{"compound": "β-Si₃N₄", "system": "bismuth atom occupying a silicon lattice site, charge 0, spin 1/2, about Cs symmetry, nucleus: N with 2 Si at 1.70 Å and 1 Bi at 2.09 Å, 3.32 Å from the atom with the most spin", "method": "r2SCAN on HSE06 geometries", "remark": "this charge is never the stable one", "¹⁴N quadrupole coupling constant e²qQ/h [MHz]": -2.53, "Voronoi spin population of the atom [electrons]": 0.088}
{"compound": "alpha-Al₂O₃", "system": "silicon–zirconium defect pair (Si_Al–Zr_Al), charge +1, spin 1/2, about C1 symmetry, nucleus: Al with 6 O at 1.83 to 2.03 Å, 3.53 Å from the atom with the most spin", "method": "r2SCAN on HSE06 geometries", "remark": "this charge is never the stable one", "²⁷Al quadrupolar coupling constant [MHz]": -6.95, "Voronoi spin population of the atom [electrons]": 0.005}
{"compound": "amorphous GeSe2", "system": "reaction Se-Se + CH3OH → Se-OCH3 + H-Se of one molecule with one Se-Se bond, at one 2.36 Å bond picked for a low transition state, with the attacked Se bonded to 1 Ge and 1 Se, and the leaving Se to 1 Se and 1 Ge at an angle of 101° to the bond, at the transition state", "method": "r2SCAN+rVV10", "remark": "a learned potential made the glass; a higher saddle may lie on the way", "magnitude of the imaginary frequency with all other glass atoms fixed [cm^-1]": 355, "Se–Se distance between the attacked center and the leaving atom [Å]": 3.74, "internuclear distance r between the attacked selenium and the oxygen of the attacking molecule [Å]": 1.91, "separation between the incoming molecule's O and the transferred H [Å]": 1.21, "Se(leaving)–H(transferred) distance [Å]": 1.75}
{"compound": "non-crystalline In–Ga–Zn oxide with [In]:[Ga]:[Zn] = 5:1:3", "system": "O atom (bonded to 1 In and 3 Zn; 3.33 Å from the defect) at interstitial H (charge -1; as a hydroxyl; nearest metals Zn at 2.5 Å, Zn at 2.8 Å, In at 2.8 Å, In at 2.8 Å and Zn at 2.8 Å)", "method": "r²SCAN", "remark": "not checked against measurements; a learned potential made the glass; it may ionize in a larger cell; metals trap two of the electrons, and in HSE06 such forms are almost never as stable as charge +1; includes a lasting rearrangement of the glass; without the cell's charged background, about 0.2 eV higher per unit of positive charge; with the core hole its sign may differ", "initial-state oxygen 1s core-electron binding energy minus its mean value in the film without defects [eV]": 0.19, "defect-induced initial-state shift in the O 1s binding energy of the same atom [eV]": 0.35}
{"compound": "Ta₂C", "space_group": "P3̄m1", "system": "scandium atom occupying a tantalum lattice site, rich limits set by the pure elements or spontaneous vacancies, ignoring other compounds", "method": "optB86b-vdW on r2SCAN geometries", "remark": "not checked against measurements", "heat of solution of bulk scandium at the Ta-rich limit [eV]": 0.46, "heat of solution of bulk scandium at the C-rich limit [eV]": -0.54}
{"compound": "the reaction 5 MoCl4(g) + 29/3 SiH3N(CH3)2(g) → Mo5Si3(s) + 20/3 SiHCl3(g) + 29/3 CH3NCH2(g) + 16 H2(g)", "method": "CCSD(T) with measured sublimation enthalpies and rev-vdW-DF2's formation energy of the solid", "ΔH_298K for the reaction [eV]": -9.84}
{"compound": "monoclinic HfO₂", "system": "lanthanum–tungsten defect pair (La_Hf–W_Hf), charge 0, spin 1/2, about C1 symmetry, nucleus: O with 1 W at 1.93 Å, 1 Hf at 2.09 Å and 1 La at 2.44 Å, 1.93 Å from the atom with the most spin", "method": "r2SCAN on HSE06 geometries", "remark": "in a test radical the isotropic part was over 25% off the all-electron value", "isotropic ¹⁷O hyperfine constant A_iso [MHz]": -4.21, "anisotropic ¹⁷O hyperfine coupling constant b (A∥ = a + 2b) [MHz]": -8.79}
{"compound": "amorphous Ga-Zn oxide (Ga:Zn = 1:1)", "system": "O atom (bonded to 3 Ga; 2.65 Å from the defect) at interstitial H (charge -1; as a hydroxyl; nearest metals Ga at 2.4 Å, Ga at 2.6 Å, Zn at 2.7 Å, Ga at 2.8 Å and Ga at 2.8 Å)", "method": "r²SCAN", "remark": "such values missed their lab check; a learned potential made the glass; metals trap two of the electrons", "nuclear quadrupole coupling constant C_Q of ¹⁷O [MHz]": 5.80, "asymmetry parameter η of the electric field gradient tensor": 0.31}
{"compound": "(010)-oriented β-Ga₂O₃ with a hydroxylated surface (terminal OH: 5.8 × 10¹⁴ cm⁻², bridging OH: 5.8 × 10¹⁴ cm⁻²)", "system": "C atom (in C6H18HfN3; bonded to 3 H and N; one of 6 alike) of the adsorbed product of the step O-H* + Hf(NMe2)4 → O-Hf(NMe2)3* + HNMe2, coverage 0.73 per nm²", "method": "r2SCAN ΔSCF on r2SCAN+rVV10 geometries", "remark": "not checked against measurements; the product may have lower forms", "carbon 1s core-electron binding-energy shift relative to C bonded to 3 H and N in gaseous Hf(NMe2)4, averaged over 8 such atoms [eV]": -0.85, "C 1s ΔEi, initial-state part, relative to C bonded to 3 H and N in gaseous Hf(NMe2)4, averaged over 8 such atoms [eV]": -0.04, "final-state effect on the carbon 1s binding-energy shift relative to carbon bonded to 3 H and N in gas-phase Hf(NMe2)4, averaged over 8 such sites [eV]": -0.81}
{"compound": "Si", "space_group": "Fd3̄m", "system": "Si-site Mn impurity at the Frank partial bounding an extrinsic stacking fault, Burgers vector 1/3⟨111⟩, line along ⟨110⟩, fault plane (111), core structure: 5/7 ring, with every atom fourfold, one defect per 15.4 Å of line", "method": "r²SCAN", "remark": "not checked against measurements", "(0/-1) transition level above the bulk valence band maximum for the defect at the dislocation core [eV]": 0.35, "charge transition level ε(+1/0) in the bulk, relative to the VBM [eV]": 0.17, "charge transition level ε(0/-1) in the bulk, relative to the VBM [eV]": 0.51}
{"compound": "non-crystalline In–Ga–Zn oxide with [In]:[Ga]:[Zn] = 1:2:1", "system": "O atom (neighbours Ga at 1.91 Å (which has 5 O), Ga at 1.97 Å (5 O), Ga at 1.97 Å (6 O); 2.43 Å from the defect) at interstitial H (charge -1; as H on metal; nearest metals Zn at 1.6 Å, Ga at 1.8 Å, Ga at 2.6 Å, Ga at 3.2 Å and In at 3.2 Å)", "method": "HSE06 ΔSCF on r2SCAN geometries", "remark": "not checked against measurements; a learned potential made the glass; usually not the lowest form at this charge; includes a lasting rearrangement of the glass; without the cell's charged background, about 0.2 eV higher per unit of positive charge", "ΔBE(O 1s) relative to the O mean in the defect-free film [eV]": -0.51}
{"compound": "alpha-cristobalite SiO₂ (101) surface carrying 4.9 × 10¹⁴ single silanols/cm²", "system": "band of the Si-O stretch of O bonded to Hf and Si (mixed with the Hf-O stretch of O bonded to Hf and Si; one mode per cell) at the reacting site before the step O-HfCl3* + MeNH2 → O-HfCl2(NHMe)* + HCl (earlier: HfCl4 binds at O-H and loses Cl as HCl), 1.6 nm² cell", "method": "r2SCAN+rVV10", "remark": "such values missed their lab check in r2SCAN+rVV10", "wave number (harmonic) [cm^-1]": 1031, "harmonic wavenumber after deuteration (H → D) [cm^-1]": 1033}
{"compound": "rutile GeO₂", "space_group": "P4₂/mnm", "system": "copper atom occupying a germanium lattice site, net spin 4 μB at charge +1 and 3 μB at charge 0", "method": "HSE06", "generalized coordinate change ΔQ, charge states +1/0 [amu^½ Å]": 2.15, "maximum atomic displacement between charge states +1 and 0 [Å]": 0.18}
{"compound": "4H-SiC", "system": "chlorine–nitrogen defect pair (Cl_C–N_C), 4H polytype, charge -1, spin 1/2, on the hexagonal site of C and the hexagonal site of C, about C1 symmetry, nucleus: Si with 4 C at 1.88 to 1.90 Å, 2.68 Å from the atom with the most spin", "method": "r2SCAN on HSE06 geometries", "remark": "the isotropic part lacks core polarization", "²⁹Si Fermi contact term [MHz]": -16.0, "anisotropic part b of the silicon-29 hyperfine interaction (where A∥ = a + 2b) [MHz]": -1.36}
{"compound": "Mo(110)/a-Al₂O₃/Mo(110) MIM structure with 6.2 added oxygen atoms per nm²", "system": "Mo atom (bonded to 3 O at 2.18 to 2.40 Å and 7 Mo at 2.63 to 3.29 Å; 3.1 Å from the defect's centre; in the electrode's outer plane) at La on Mo's site (0.6 Å outside the electrode's outer plane) in a stack", "method": "LAK ΔSCF on r2SCAN geometries", "remark": "atoms' shifts narrowly missed their lab check; one small model of the interface; the stack has a lower, rebuilt form", "ΔBE (Mo 3d, same atom, with defect minus without) [eV]": -0.18}
{"compound": "the aqueous reaction NH2OH + SiH2(OH)(AsH2) → SiH2(OH)(ONH2) + AsH3", "system": "undissociated molecules at 1 mol/L in pure water, no explicit solvent", "method": "DLPNO-CCSD(T)/CBS//B3LYP-D4 plus ωB97M-V/SMD solvation", "remark": "checked against only a few measurements", "reaction Gibbs energy ΔrG at 25 °C [kJ/mol]": -69.3}